Simulation summary

| Formula | Space group | Case | Theory | Remark | Result |
|---|---|---|---|---|---|
| corundum (Al2O3) | - | H substituting for O, charge state -2, 1 unpaired electron, off-site H resembling a vacancy-interstitial pair, free-carrier scattering neglected, directionally averaged | r2SCAN + T-matrix and Boltzmann transport | this method missed its lab check on dopants that give free carriers; the defect's scattering is probably a little low; leaves out scattering by the defect's spin or reorientation | threshold defect concentration (10% decrease in lattice thermal conductivity κ_lat, 300 K) 1.5e+19 per cm³; threshold defect concentration (50% decrease in lattice thermal conductivity κ_lat, 300 K) 2.2e+20 per cm³ |
| 4H-SiC | P63mc | Ti substituting for C, 4H polytype, C(h) site, +1 charge state, 1 unpaired electron, off-site Ti akin to an interstitial adjacent to a vacancy, no phonon–carrier scattering, directional average | PBEsol (partly with r2SCAN force constants) + T-matrix and Boltzmann transport | the same calculation in r2SCAN missed its lab check on dopants that give free carriers; the defect's scattering is probably a little low; leaves out scattering by the defect's spin or reorientation; from a small supercell, whose images affect the defect strongly | threshold defect concentration (10% decrease in lattice thermal conductivity κ_lat, 300 K) 2.1e+18 per cm³; threshold defect concentration (50% decrease in lattice thermal conductivity κ_lat, 300 K) 3.5e+19 per cm³ |
| c-Si | - | N interstitial defect, defects of charge -1, ignoring scattering from mobile carriers | r2SCAN + T-matrix and Boltzmann transport | this method missed its lab check on dopants that give free carriers; rough, as an atom is too loosely held to be harmonic; its structure depends on the supercell's size | threshold defect concentration (10% decrease in lattice thermal conductivity κ_lat, 300 K) 9.5e+18 per cm³; threshold defect concentration (50% decrease in lattice thermal conductivity κ_lat, 300 K) 1.9e+20 per cm³ |
| wurtzite AlN | - | Au interstitial defect, charge state +1, free-carrier scattering neglected, directionally averaged | HSE06 (partly with r2SCAN force constants) + T-matrix and Boltzmann transport | the same calculation in r2SCAN missed its lab check on dopants that give free carriers; the defect's scattering is probably a little low; rough, as an atom is too loosely held to be harmonic | threshold defect concentration (10% decrease in lattice thermal conductivity κ_lat, 300 K) 1.7e+18 per cm³; threshold defect concentration (50% decrease in lattice thermal conductivity κ_lat, 300 K) 2.6e+19 per cm³ |
| diamond (C) | - | substitutional W, charge state +2, off-center W, free-carrier scattering neglected | r2SCAN + T-matrix and Boltzmann transport | this method missed its lab check on dopants that give free carriers | threshold defect concentration (10% decrease in lattice thermal conductivity κ_lat, 300 K) 7e+17 per cm³; threshold defect concentration (50% decrease in lattice thermal conductivity κ_lat, 300 K) 1e+19 per cm³ |
| MgO | Fm-3m | Bi substituting for Mg, defects of charge +3, ignoring scattering from mobile carriers | PBEsol (partly with r2SCAN force constants) + T-matrix and Boltzmann transport | the same calculation in r2SCAN missed its lab check on dopants that give free carriers; the defect's scattering is probably a little low | threshold defect concentration (10% decrease in lattice thermal conductivity κ_lat, 300 K) 1.2e+19 per cm³; threshold defect concentration (50% decrease in lattice thermal conductivity κ_lat, 300 K) 1.6e+20 per cm³ |
| wurtzite BeO | P63mc | As substituting for O, zero charge, 1 unpaired e⁻, directional avg. | r2SCAN + T-matrix and Boltzmann transport | this method missed its lab check; leaves out scattering by the defect's spin or reorientation | threshold defect concentration (10% decrease in lattice thermal conductivity κ_lat, 300 K) 3.5e+18 per cm³; threshold defect concentration (50% decrease in lattice thermal conductivity κ_lat, 300 K) 4.1e+19 per cm³ |
| cubic In2O3 | - | Co substituting for In, S6-symmetric In site, q = +1, 1 unpaired electron(s), no free-carrier scattering | r2SCAN + T-matrix and Boltzmann transport | this method missed its lab check on dopants that give free carriers; the defect's scattering is probably a little low; leaves out scattering by the defect's spin or reorientation; the change in the bonds probably reaches beyond the atoms calculated | threshold defect concentration (10% decrease in lattice thermal conductivity κ_lat, 300 K) 1.7e+20 per cm³ |
| rutile SnO2 | P42/mnm | interstitial Fe, charge +2, 4 unpaired electrons, no free-carrier scattering, averaged over directions | HSE06 (partly with r2SCAN force constants) + T-matrix and Boltzmann transport | the same calculation in r2SCAN missed its lab check on dopants that give free carriers; the defect's scattering is probably a little low; leaves out scattering by the defect's spin or reorientation | threshold defect concentration (10% decrease in lattice thermal conductivity κ_lat, 300 K) 1.7e+19 per cm³; threshold defect concentration (50% decrease in lattice thermal conductivity κ_lat, 300 K) 2.5e+20 per cm³ |
| corundum-type Ga2O3 | - | As substituting for O, q = +5, As relaxed off-site to a vacancy–interstitial-like geometry, no electron–phonon scattering, isotropic average | PBEsol (partly with r2SCAN force constants) + T-matrix and Boltzmann transport | the same calculation in r2SCAN missed its lab check on dopants that give free carriers; the defect's scattering is probably a little low | threshold defect concentration (10% decrease in lattice thermal conductivity κ_lat, 300 K) 9e+18 per cm³; threshold defect concentration (50% decrease in lattice thermal conductivity κ_lat, 300 K) 1.3e+20 per cm³ |
| beta-Si3N4 | P63/m | interstitial P, charge +2, 1 unpaired electron, no free-carrier scattering, averaged over directions | HSE06 (partly with r2SCAN force constants) + T-matrix and Boltzmann transport | the same calculation in r2SCAN missed its lab check on dopants that give free carriers; the defect's scattering is probably a little low; leaves out scattering by the defect's spin or reorientation; this method makes the pure crystal's conductivity far too high; a defect's relative effect may be much too large | threshold defect concentration (10% decrease in lattice thermal conductivity κ_lat, 300 K) 7e+18 per cm³; threshold defect concentration (50% decrease in lattice thermal conductivity κ_lat, 300 K) 1e+20 per cm³ |
| alpha-Ge | - | substitutional Co, neutral charge state with 1 unpaired electron | HSE06 (partly with r2SCAN force constants) + T-matrix and Boltzmann transport | the same calculation in r2SCAN missed its lab check; leaves out scattering by the defect's spin or reorientation; from a small supercell, whose images affect the defect strongly | threshold defect concentration (10% decrease in lattice thermal conductivity κ_lat, 300 K) 5.6e+18 per cm³; threshold defect concentration (50% decrease in lattice thermal conductivity κ_lat, 300 K) 1.1e+20 per cm³ |